Simulation summary

gas-phase dissociative ionization e⁻ + AlMe3(NMe3) → AlMe3 + NMe3⁺ + 2 e⁻
functional: PBE0-D3(BJ)//ωB97X-D3(BJ)
remark: not checked against measurements
thermochemical threshold energy at 0 K: 8.70 eV

gas-phase dissociative electron attachment e⁻ + TiCp → Ti + Cp⁻
functional: B2GP-PLYP-D3(BJ)//ωB97X-D3(BJ)
remark: not checked against measurements; a ground state's spin is unsure
thermochemical threshold energy at 0 K: 1.66 eV

the gas-phase dissociative electron attachment e⁻ + InH2(iPr) → InH2 + iPr⁻
functional: r2SCAN-D4//ωB97X-D3(BJ)
remark: not checked against measurements
thermochemical threshold energy at 0 K: 2.41 eV

gas-phase ion-pair formation e⁻ + Y(MeCp) → Y⁺ + MeCp⁻ + e⁻
functional: B2GP-PLYP-D3(BJ)//ωB97X-D3(BJ)
remark: not checked against measurements; a ground state's spin is unsure
thermochemical threshold energy at 0 K: 8.62 eV